InZrN2 (P4/mmm), on the lattice of YZrN2
functional: PET-OMat-S (machine-learned potential)
polycrystalline shear modulus in the Voigt-Reuss-Hill approximation: 58.73 GPa
VRH Young's modulus: 155.4 GPa
elastic stiffness c11: 238.8 GPa
elastic stiffness c12: 84.26 GPa
elastic stiffness c13: 106.8 GPa
elastic stiffness c33: 246.6 GPa

CoRu3Sc2 (R-3m, no. 166)
functional: WC
magnetization M: 0.08 μ_B/atom

BiCeORu (P4/nmm, no. 129)
functional: MACE-MPA-0 (machine-learned potential)
lowest optical phonon frequency at Γ (imaginary shown as negative): 70.44 1/cm

Hg2MgTe5Zn2 (C222, no. 21)
functional: AK13
electron effective mass: 0.15 m₀

GePdSiY (Cmcm, no. 63), +0.5% biaxial strain in the (010) plane
functional: PBEsol
mean density of states in a window of roughly ±0.2 eV centred on EF: 0.316 states/eV per atom
E(ε) − E(0): 0.200 meV per atom
avg. in-plane stress (+ = tension): 0.404 GPa

Mg2O5Sc2 (P63/mmc, no. 194)
functional: r²SCAN
calculated smallest direct gap: 3.913 eV

Br6Li2Sn (P-31m, no. 162)
functional: HSE06+D3(BJ)
calculated smallest direct gap: 2.721 eV
mh* (harmonic average over directions): 0.963 m₀

FeCo3N (Pm-3m)
functional: LDA
calculated band-gap energy: 0.00 eV